First-principles data

Sn2GaTi6 (space group P-62m) | AM05 | density of electronic states g(E) within roughly 0.2 eV on either side of the Fermi level 0.822 states/eV per atom
Al3Sc2Ge (space group R-3m) | AM05 | density of electronic states g(E) within roughly 0.2 eV on either side of the Fermi level 0.363 states/eV per atom
Zn (space group Fm-3m) | DFT (LDA) | density of electronic states g(E) within roughly 0.2 eV on either side of the Fermi level 0.277 states/eV per atom | average Fermi velocity 13.98 10⁵ m/s
CdGaBiSe (space group R3m) | DFT-PBEsol | density of electronic states g(E) within roughly 0.2 eV on either side of the Fermi level 0.036 states/eV per atom
Ti2TaZr (space group Fm-3m) | DFT (LDA) | density of electronic states g(E) within roughly 0.2 eV on either side of the Fermi level 1.839 states/eV per atom | average Fermi velocity 3.550 10⁵ m/s
Zn3Au2IrZr3 (space group P-62m), on the lattice of Zr3IrNi2Zn3 | BEEF-vdW | density of electronic states g(E) within roughly 0.2 eV on either side of the Fermi level 0.772 states/eV per atom
SnCuLu (space group P6_3mc) | DFT-PBEsol | density of electronic states g(E) within roughly 0.2 eV on either side of the Fermi level 0.154 states/eV per atom | ħω_p (directional average) 2.543 eV | ωp (basal plane) 2.885 eV | ħω_p,c 1.661 eV | mean ρ0 × λ over crystal directions 48.12 10⁻¹⁶ Ω m² | basal-plane ρλ 38.52 10⁻¹⁶ Ω m²
SnPt2Rh (space group P4/mmm) | DFT (LDA) | density of electronic states g(E) within roughly 0.2 eV on either side of the Fermi level 0.615 states/eV per atom | average Fermi velocity 3.154 10⁵ m/s
D022 Ni3Ta, -1.2% biaxial strain in the (100) plane | DFT-r2SCAN | density of electronic states g(E) within roughly 0.2 eV on either side of the Fermi level 0.364 states/eV per atom | average Fermi velocity 4.543 10⁵ m/s | energy difference ΔE with respect to the unstrained lattice 3.354 meV per atom | avg. in-plane stress (+ = tension) -3.798 GPa
CdAgSeF (space group P4/nmm), on the lattice of AgPbSeF | N12 | density of electronic states g(E) within roughly 0.2 eV on either side of the Fermi level 0.161 states/eV per atom
ZnSrSi (space group P6_3/mmc) | HISS | density of electronic states g(E) within roughly 0.2 eV on either side of the Fermi level 0.094 states/eV per atom
V3Ge (space group P4/mmm) | DFT-PBEsol | density of electronic states g(E) within roughly 0.2 eV on either side of the Fermi level 0.977 states/eV per atom | average Fermi velocity 2.291 10⁵ m/s | ħω_p (directional average) 3.753 eV | ωp (basal plane) 3.433 eV | ħω_p,c 4.322 eV | mean ρ0 × λ over crystal directions 9.584 10⁻¹⁶ Ω m²
HfSc2In (space group P4/mmm) | MS1 | density of electronic states g(E) within roughly 0.2 eV on either side of the Fermi level 0.874 states/eV per atom | average Fermi velocity 3.495 10⁵ m/s
Zn3AuAl2 (space group R-3m), on the lattice of Mg2AuZn3 | DFT (LDA) | density of electronic states g(E) within roughly 0.2 eV on either side of the Fermi level 0.356 states/eV per atom
BaMg2AuZn (space group I4mm) | rev-vdW-DF2 | density of electronic states g(E) within roughly 0.2 eV on either side of the Fermi level 0.681 states/eV per atom
Zn2AgCu (space group Fm-3m), on the lattice of PdAgZn2 | DFT-r2SCAN | density of electronic states g(E) within roughly 0.2 eV on either side of the Fermi level 0.240 states/eV per atom | average Fermi velocity 14.36 10⁵ m/s | ħω_p (directional average) 9.558 eV | mean ρ0 × λ over crystal directions 7.923 10⁻¹⁶ Ω m²
PdTiZr2Si4 (space group Pm) | DFT-HSE06 | density of electronic states g(E) within roughly 0.2 eV on either side of the Fermi level 0.342 states/eV per atom
Al2Cr (space group P6/mmm) | SCAN | density of electronic states g(E) within roughly 0.2 eV on either side of the Fermi level 0.602 states/eV per atom | average Fermi velocity 2.706 10⁵ m/s
Cu3Hg2S5 (space group R3m) | DFT (LDA) | density of electronic states g(E) within roughly 0.2 eV on either side of the Fermi level 0.606 states/eV per atom
SnFeRuZr (space group F-43m), +2.4% uniaxial strain along [110], other dimensions held | DFT (LDA) | density of electronic states g(E) within roughly 0.2 eV on either side of the Fermi level 0.183 states/eV per atom | average Fermi velocity 2.117 10⁵ m/s | energy difference ΔE with respect to the unstrained lattice 9.009 meV per atom | tension-positive uniaxial stress 7.756 GPa
MgFePt2 (space group P4/mmm), -0.5% biaxial strain in the (001) plane | DFT-PBEsol | density of electronic states g(E) within roughly 0.2 eV on either side of the Fermi level 0.515 states/eV per atom | average Fermi velocity 5.218 10⁵ m/s | spin polarisation in the vicinity of the Fermi level -41.52 % | max. atomic spin moment ms 2.969 μ_B | energy difference ΔE with respect to the unstrained lattice 0.693 meV per atom | avg. in-plane stress (+ = tension) -1.262 GPa
GaRuSc (space group Imma) | r2SCAN-L | density of electronic states g(E) within roughly 0.2 eV on either side of the Fermi level 0.707 states/eV per atom
Ge6SiC (space group R3m), +0.5% uniaxial strain along [0001] | DFT-HSE06 | density of electronic states g(E) within roughly 0.2 eV on either side of the Fermi level 0.056 states/eV per atom | energy difference ΔE with respect to the unstrained lattice 0.296 meV per atom | tension-positive uniaxial stress 0.962 GPa
WSi (space group P4/nmm), -1% uniaxial strain along [100] | DFT-PBEsol | density of electronic states g(E) within roughly 0.2 eV on either side of the Fermi level 0.231 states/eV per atom | average Fermi velocity 4.887 10⁵ m/s | energy difference ΔE with respect to the unstrained lattice 1.286 meV per atom | tension-positive uniaxial stress -3.069 GPa
GaRuSr2 (space group R3m), at 4.5 GPa | DFT-PBEsol | density of electronic states g(E) within roughly 0.2 eV on either side of the Fermi level 0.863 states/eV per atom | average Fermi velocity 2.915 10⁵ m/s
AlTi2HfB (space group P4/mmm) | r2SCAN+SOC | density of electronic states g(E) within roughly 0.2 eV on either side of the Fermi level 0.538 states/eV per atom
SnPtLi2 (space group F-43m) | vdW-DF2 | density of electronic states g(E) within roughly 0.2 eV on either side of the Fermi level 0.372 states/eV per atom | average Fermi velocity 8.621 10⁵ m/s | ħω_p (directional average) 6.517 eV | mean ρ0 × λ over crystal directions 10.19 10⁻¹⁶ Ω m²
Mo3Ta5 (space group P4/mmm) | r2SCAN+SOC | density of electronic states g(E) within roughly 0.2 eV on either side of the Fermi level 0.883 states/eV per atom
ScTiPt2 (space group Pmma) | DFT-HSE06 | density of electronic states g(E) within roughly 0.2 eV on either side of the Fermi level 0.455 states/eV per atom
SrRu2S4O2 (space group C2), -1% biaxial strain in the (001) plane | DFT-r2SCAN | density of electronic states g(E) within roughly 0.2 eV on either side of the Fermi level 0.508 states/eV per atom | energy difference ΔE with respect to the unstrained lattice 2.049 meV per atom | avg. in-plane stress (+ = tension) -1.684 GPa
Cd3Sn2Se2Te3 (space group R3m), on the lattice of Pb3Sn2Se2Te3 | MS0 | density of electronic states g(E) within roughly 0.2 eV on either side of the Fermi level 0.091 states/eV per atom
NiPdIn2 (space group P4/mmm), +2.25% shear strain between [001] and [100] | r2SCAN+SOC | density of electronic states g(E) within roughly 0.2 eV on either side of the Fermi level 0.380 states/eV per atom | average Fermi velocity 8.267 10⁵ m/s | energy difference ΔE with respect to the unstrained lattice 1.520 meV per atom | shear stress 1.357 GPa